r2SCAN run on AlS (P-3m1) finished: absorption length at 30.4 nm (TDDFT) = 468.7 nm, absorption length at 58.4 nm (TDDFT) = 28.4 nm, TDDFT reflectance at 30.4 nm = 0.17 %, TDDFT reflectance at 58.4 nm = 5.4 %